Simulation summary

## Ga vacancy near the interface of Si3N4 on polar Al0.25Ga0.75N, 3.2 Å into the Al0.25Ga0.75N from interface 1, the metal face, (0001), of Al0.25Ga0.75N against Si3N4
HISS results
remark: one site in one model; a metastable level in HSE06; a broken-symmetry spin state; the same calculation in HSE06 missed its lab check
thermodynamic charge-state transition energy (+1/0) from the valence band top of Al0.25Ga0.75N: 1.48 eV

## Al2O3/Al0.25Ga0.75N(0001) interface with a nearby oxygen vacancy, 0.8 Å into the amorphous Al2O3 from interface 1, the Ga face, (0001), of Al0.25Ga0.75N against Al2O3, at a site bonded to 2 Al + 1 Ga
HISS results
remark: one site in one model; a metastable level in HSE06; a lower structure may be missing; the same calculation in HSE06 missed its lab check
thermodynamic charge-state transition energy (+2/+1) from the valence band top of Al0.25Ga0.75N: 2.77 eV